Computed values

When ordered Sn₀.₂₅Si₀.₇₅O₂ [P2/m] (+1.5% uniaxial strain along [001]) is calculated with PET-OMAD-S (machine-learned potential), the energy relative to the unstrained structure is 1.640 meV atom⁻¹ and the axial stress under uniaxial loading (tensile positive) is 3.922 GPa. When In₂GaP₃ [P3m1] is calculated with GLLB-SC, the electron effective mass m* is 0.11 m_0. We ran TPSS on ZrRu6Si6 [P6/mmm] and found that its calculated band gap is 0.00 eV. We ran rVV10 on CdSn₅O₆ [Pm] and found that its atomic volume is 18.4 Å³ per atom. When romarchite (stannous oxide) (+1.2% biaxial strain in the (001) plane) is calculated with DFT-LDA, the calculated lowest direct bandgap is 1.871 eV. When unstrained SnO (P4/nmm) is measured, the smallest direct gap is 2.27 eV. When La₃Sn₄ [Cmcm] (-2.25% uniaxial strain along [010]) is calculated with GGA-PBE, the N(E) within ~0.4 eV of E_F is 0.534 states/eV per atom, the energy relative to the unstrained structure is 4.159 meV atom⁻¹ and the axial stress under uniaxial loading (tensile positive) is -1.861 GPa. When NbWSe₂Te₂ [P3m1] (-3% biaxial strain in the (0001) plane) is calculated with PBE+D3(BJ), the N(E) within ~0.2 eV of E_F is 0.780 states/eV per atom, the energy relative to the unstrained structure is 23.94 meV atom⁻¹ and the ⟨σ_∥⟩ (tension positive) is -5.289 GPa. When Li₂Ni₂TeO₆ [C2/m] is calculated with PBE+U, the heat of formation is -1.72 eV per atom.